{"formula": "monolayer PtS2 on a polar monolayer of α-In2Se3-type Ga2S3", "case": "1×1 on 1×1 cells, the polar layer strained to fit, the polar layer's dipole towards PtS2, which lies on its fourfold side", "xc": "HSE06 on r2SCAN+rVV10 geometries", "remark": "not checked against measurements", "calculated band gap Eg [eV]": 1.47}
{"formula": "amorphous In2O3", "case": "In atom (bonded to 5 O; to 7 O without the defect; 2.38 Å from the defect) at interstitial H (charge -1; as a hydroxyl; nearest metals In at 2.4 Å, In at 2.5 Å, In at 2.6 Å, In at 2.8 Å and In at 3.1 Å)", "xc": "HSE06 on r2SCAN geometries", "remark": "such values missed their lab check, which had only other elements; a learned potential made the glass; the structure isn't a minimum in HSE06; metals trap two of the electrons, and in HSE06 such forms are almost never as stable as charge +1; includes a lasting rearrangement of the glass", "¹¹⁵In quadrupolar coupling constant C_Q [MHz]": -201}
{"formula": "otherwise H-covered GaN(0001), strained by +1.5% in its plane", "case": "reaction CH3* + H* → CH4(g) (recombinative desorption) at two neighbouring top atoms (Ga-CH3 and Ga-H), H on three top atoms in four, 1.08 nm² cell", "xc": "RPBE//r2SCAN+rVV10", "remark": "r2SCAN+rVV10 missed its lab check on barriers", "E_act [eV]": 2.37, "ΔE‡_rev (adsorbed products) [eV]": 0.78}
{"formula": "amorphous In-Zn oxide (In:Zn = 1:1)", "case": "O atom (neighbours Zn at 1.94 Å (which has 3 O), Zn at 2.03 Å (4 O), Zn at 2.04 Å (4 O), In at 2.10 Å (5 O); 1.7 Å from the defect) at an O vacancy (charge +2; the missing O was bonded to 1 In and 3 Zn; nearest metals Zn at 2.0 Å, Zn at 2.2 Å, Zn at 2.5 Å, In at 2.6 Å and Zn at 3.4 Å)", "xc": "r2SCAN with a full core hole", "remark": "such values missed their lab check; a learned potential made the glass", "shift in the O K-edge absorption threshold with respect to the same atom without the defect [eV]": 0.36, "ΔE_centroid (O K-edge XAS, relative to the same atom without the defect) [eV]": 0.06}
{"formula": "an isolated pair of neutral Ge and Ru atoms", "case": "lowest electronic state found, head-on collision, by centre-of-mass energy", "xc": "scalar-relativistic PBE0", "remark": "not checked against measurements", "distance of closest approach r0 at E = 1 eV [Å]": 1.731, "distance of closest approach r0 at E = 3 eV [Å]": 1.668, "distance of closest approach r0 at E = 10 eV [Å]": 1.529, "distance of closest approach r0 at E = 30 eV [Å]": 1.338, "distance of closest approach r0 at E = 100 eV [Å]": 1.092, "distance of closest approach r0 at E = 300 eV [Å]": 0.853}
{"formula": "short-circuited Pt(111)/wurtzite AlN(0001)/Pt(111) capacitor", "case": "8 cation planes thick, fcc Pt strained to fit the film, abrupt single-domain model", "xc": "PBEsol on r2SCAN+rVV10 geometries", "remark": "not checked against measurements; an electrode reconstructed", "out-of-plane electric field in the film (negative when opposite to the polarization) [MV/cm]": -0.2}
{"formula": "glassy SiO2 of low density", "case": "one Xe atom, at one cell's lowest site, centred 3.59 Å from the nearest atom of the undisturbed glass, closest contact Xe to O 3.61 Å, at rest", "xc": "r2SCAN+rVV10", "remark": "the glass is a bond-switching model", "harmonic wavenumber ν̃ of the highest-frequency guest mode in a rigid glass matrix [cm^-1]": 50, "2nd highest harmonic eigenfrequency of the guest with the glass immobilised [cm^-1]": 30, "harmonic wavenumber ν̃ of the 3rd highest guest mode in a rigid glass matrix [cm^-1]": 20}
{"formula": "the gas-phase reaction GeF4(OMe2) → GeF4 + Me2O", "xc": "ωB97M(2)//PBE0-D3(BJ)", "remark": "not checked against measurements", "bond dissociation enthalpy, ΔH_298 [kJ mol⁻¹]": 43.1}
{"formula": "germanium atom replacing gallium in a free-standing GaTe monolayer", "xc": "rev-vdW-DF2", "remark": "not checked against measurements", "formation energy when neutral (from diamond-structure Ge and solid Ga) [eV]": 1.25}
{"formula": "hydroxylated alpha-Al2O3 (0001) carrying 15.3 × 10¹⁴ bridging OH/cm²", "case": "gain peak (mostly the O-H stretch of weakly hydrogen-bonded OH bonded to two Al) in the infrared difference spectrum (after less before, reacting groups only, field normal to the surface, 20 cm-1 line width) of the step O-H* + SiCl4 → O-SiCl3* + HCl, 1.4 nm² cell", "xc": "r2SCAN+rVV10", "remark": "such values missed their lab check in r2SCAN+rVV10; the product may have lower forms", "vibrational frequency in the harmonic approximation [cm^-1]": 3825}
{"formula": "HfBr4 adsorbed on the clean TiN(100) surface", "case": "coverage 0.86 per nm², intact", "xc": "r2SCAN+rVV10", "net Bader charge of the adsorbate [e]": -0.54, "ΔΦ [eV]": 1.00}
{"formula": "oxygen vacancy with 2 incorporated hydrogen atoms near the interface of amorphous Al2O3 on amorphous InGaZn4O7", "case": "1.9 Å into the amorphous Al2O3 from interface 1", "xc": "r²SCAN", "remark": "one site in one model; one charge is only metastable; the same calculation in HSE06 missed its lab check", "thermodynamic charge-state transition energy (+2/0) measured from the valence band top of amorphous InGaZn4O7 [eV]": 2.38}
{"formula": "formation of P(O)(OH)2(OSiH(NH2)2) and SiH3(NH2) from SiH(NH2)2(NHSiH3) and H3PO4 in water", "case": "undissociated molecules at 1 mol/L in pure water, no explicit solvent", "xc": "ωB97M-V/C-PCM//B3LYP-D4", "remark": "checked against only a few measurements", "ΔG of reaction (25 °C) [kJ mol⁻¹]": -51.5}
{"formula": "the third transition state in the aqueous cleavage of the Zr-O bond of Zr(OH)3-OSi(OH)3 (a cluster model of a silicate of Zr) by HF with H3O⁺", "case": "3 further explicit waters, etchant at 1 mol/L, its parts already together, a path on which the metal first binds the new group; at this point: Zr-O breaks", "xc": "ωB97M-V/SMD//B3LYP-D4", "Wiberg bond order between the central Zr and the leaving O": 0.04, "IAO-derived charge of the zirconium center [e]": 1.90, "IAO charge on the leaving O [e]": -0.89}
{"formula": "W(110), with half a layer of O in threefold hollows (2×1)", "case": "(cyclopentadienyl)tris(dimethylamido)hafnium adsorbed, 1.13 nm² cell", "xc": "optB88-vdW//r2SCAN+rVV10", "remark": "not checked against measurements; crowded by its periodic images", "ΔE_ads for the molecularly adsorbed state (negative = stable) [eV]": -1.76}
{"formula": "amorphous SiBCN with 8% H (modelled as Si28B24N54C8H10)", "case": "reaction B-N + HF → B-F + H-N of one molecule with one B-N bond, at one 1.43 Å bond picked as typical, with the attacked B bonded to 3 N, and the leaving N to 3 B at angles of 111° and 123° to the bond", "xc": "r2SCAN+rVV10", "remark": "this method missed its lab check on reaction energies; the glass is a bond-switching model; this glass's gap and easiest reactions may be those of defects; the attacked bond doesn't fully break", "ΔG of reaction at 25 °C, 1 bar per gas [eV]": 0.40, "ΔG of reaction at 400 °C, 1 bar per gas [eV]": 1.00, "ΔG of reaction at 900 °C, 1 bar per gas [eV]": 1.79}
{"formula": "gaseous CHF2⁺", "case": "singlet, cation of: difluoromethyl radical", "xc": "ωB97X-D3(BJ)", "E_ZPE [eV]": 0.577}
{"formula": "AlHF adsorbed on Al-terminated RuAl(100)", "xc": "rev-vdW-DF2", "remark": "this method missed its lab check", "formation energy referenced to solid aluminum and HF gas [eV]": -2.10}
{"formula": "interstitial O near the a-Al2O3/a-InGa3Zn2O8 interface", "case": "2.9 Å into the amorphous Al2O3 from interface 2, bonded to 4 Al at charge +2, bonded to 3 Al at charge -2, Fermi level at the VBM of amorphous InGa3Zn2O8, against O2 molecules", "xc": "HSE06", "remark": "one site in one model; the defect moves or rebonds away from this site; not checked against measurements", "E_f (q = +2) [eV]": -0.61}
{"formula": "amorphous In-Ga-Zn oxide (In:Ga:Zn = 2:1:3)", "case": "O atom (bonded to 3 In and 1 Zn; 3.59 Å from the defect) at interstitial H (charge -1; as H on metal; nearest metals Ga at 1.6 Å, Ga at 2.0 Å, Zn at 2.6 Å, Zn at 3.1 Å and In at 3.3 Å)", "xc": "r²SCAN", "remark": "such values missed their lab check; a learned potential made the glass; usually not the lowest form at this charge", "C_Q (e²qQ/h) of ¹⁷O [MHz]": 4.14, "asymmetry ηQ of the quadrupole coupling tensor": 0.69}
{"formula": "amorphous indium zinc oxide (In:Zn = 2:1 in atomic ratio) with interstitial hydrogen", "case": "charge +1, as a hydroxyl whose O is bonded to In at 2.10 Å, In at 2.16 Å, with the next O 1.82 Å from H", "xc": "r²SCAN", "remark": "a learned potential made the glass; this method's wavenumbers just missed their lab check", "harmonic O–H stretch wavenumber [cm^-1]": 3361, "oxygen–hydrogen bond length [Å]": 0.984, "net Bader charge of H [e]": 0.62}
{"formula": "amorphous HfO2 surface bearing 6.7 OH groups per nm²", "case": "reaction [C6H6N]* + MoCl5 → Cl* + [C6H6N]MoCl4 at a full inhibitor layer of aniline (bound by aniline + OH* → C6H6N* + H2O; 4.2 per nm²), 1.19 nm² cell", "xc": "r2SCAN+rVV10", "remark": "not checked against measurements; from a constrained structure, not a true saddle; one patch of a glass that a learned potential made", "ΔETS (vs. separated reactants) [eV]": 0.04}
{"formula": "cyclo-[CH2CH2CH2CH2CH2CH2] on Al-terminated Al3Ti(110)", "xc": "detailed balance with unit sticking on rev-vdW-DF2", "remark": "this method missed its lab check on binding energies", "common logarithm of the desorption rate coefficient k_des in s⁻¹ at 200 °C": 11.3, "common logarithm of the desorption rate coefficient k_des in s⁻¹ at 300 °C": 11.8, "common logarithm of the desorption rate coefficient k_des in s⁻¹ at 400 °C": 12.2}
{"formula": "gas-phase dissociative electron attachment e⁻ + AlMe2F → AlMeF + CH3⁻", "xc": "CCSD(T)//ωB97X-D3(BJ)", "remark": "not checked against measurements", "thermochemical threshold Eth(0 K) [eV]": 3.51}
{"formula": "single gas-phase pair of neutral Cu and Br atoms", "case": "lowest electronic state found, classical scattering by the repulsive part of the potential, by centre-of-mass energy", "xc": "scalar-relativistic PBE0", "remark": "not checked against measurements", "momentum transfer cross-section σmt at a collision energy of 100 eV [Å²]": 3.64, "momentum transfer cross-section σmt at a collision energy of 300 eV [Å²]": 2.33, "momentum transfer cross-section σmt at a collision energy of 1000 eV [Å²]": 1.32, "momentum transfer cross-section σmt at a collision energy of 3000 eV [Å²]": 0.677}
{"formula": "CH3CH(CH3)CH3_ad → CH3CH(CH2)CH3_ad + H_ad on Al-terminated γ-TiAl (110)", "xc": "r2SCAN+rVV10//rev-vdW-DF2", "remark": "the same calculation in rev-vdW-DF2 missed its lab check; the slab's lower magnetic state isn't used", "ETS − EIS, with the adsorbed reactant as initial state [eV]": 1.58, "transition-state energy relative to the gas-phase reactant [eV]": 1.27}
{"formula": "thermal ALD of TiSi on Si-terminated TiSi(210) (axes b < c < a) from TiBr4, then SiH4, then H2", "case": "doses: 10 Pa for 2 s then 100 Pa for 10 s then 100 Pa for 10 s, with 5 s purges", "xc": "a mean-field microkinetic model on optB88-vdW//rev-vdW-DF2 (worse than guessing on published processes)", "remark": "this model missed its lab check; some by-products' volatility is assumed; no growth of TiSi; that may be false, as this functional puts deposition too far uphill", "net Si loading per cycle at T = 100 °C [atoms/nm²]": 0.00, "net Ti loading per cycle at T = 100 °C [atoms/nm²]": 0.00, "net Si loading per cycle at T = 200 °C [atoms/nm²]": 0.00, "net Ti loading per cycle at T = 200 °C [atoms/nm²]": 0.00, "net Si loading per cycle at T = 300 °C [atoms/nm²]": 0.00, "net Ti loading per cycle at T = 300 °C [atoms/nm²]": 0.00}
{"formula": "Si(111), with one H on each top Si atom", "case": "etch step (*Si)SiH2(OH) + HF(g) + H2O(g) → *SiH + H2O(g) + SiH2F(OH)(g) (HF breaking the last Si-Si back bond, with H2O as the proton's relay), 1.15 nm² cell", "xc": "transition-state theory on r2SCAN+rVV10", "remark": "this method missed its lab check on barriers", "log10 of the kinetic constant in s⁻¹ for the adsorbed molecule passing over the barrier at 25 °C": -10.0, "log10 of the kinetic constant in s⁻¹ for the adsorbed molecule passing over the barrier at 250 °C": -1.1, "log10 of the kinetic constant in s⁻¹ for the adsorbed molecule passing over the barrier at 600 °C": 3.5}
{"formula": "amorphous Ga-Zn oxide (Ga:Zn = 5:1)", "case": "O atom (bonded to 2 Ga and 1 Zn at 1.81 to 1.94 Å) (the higher in coupling of 2 such), defect-free, quenched sample 1", "xc": "r2SCAN with semicore states", "remark": "such values missed their lab check; a learned potential made the glass", "C_Q (e²qQ/h) of ¹⁷O [MHz]": 5.44}
{"formula": "Si3N4 on polar Al0.25Ga0.75N surfaces", "case": "N atom (bonded to 2 Si at 1.64 to 1.65 Å with an angle of 151°; 3.8 Å from the defect's centre; 1.7 Å into the amorphous Si3N4 from the interface at the N face (000-1) of Al0.25Ga0.75N) at an N vacancy (charge -1; 1.4 Å into the amorphous Si3N4 from the interface at the N face (000-1) of Al0.25Ga0.75N) in a stack", "xc": "PBEsol ΔSCF on HSE06 geometries", "remark": "atoms' shifts narrowly missed their lab check; one small model of the interface", "N 1s BE shift vs. the same atom without the defect [eV]": -2.33, "contribution of initial-state effects to the nitrogen 1s XPS shift compared with the same atom without the defect [eV]": -2.30, "final-state relaxation contribution to the N 1s BE shift vs. the same atom with no defect [eV]": -0.03}
{"formula": "F on O's site in free-standing monolayer SnO", "xc": "dielectric-dependent range-separated hybrid r2SCAN", "remark": "the defect holds the carrier little better than the perfect sheet does; such values missed their lab check", "(-2/-1) charge transition level above the VBM [eV]": 4.89, "(-2/-1) charge transition level below the CBM [eV]": 0.73, "ε(-1/-2) − E_vac [eV]": -2.17}
{"formula": "4H-SiC", "case": "iron interstitial defect (Fe(i)), net spin 2 μB at charge 0 and 1 μB at charge -1", "xc": "HISS", "mass-weighted displacement ΔQ between charge states 0 and -1 [amu^½ Å]": 1.61, "maximum atomic displacement between charge states 0 and -1 [Å]": 0.17}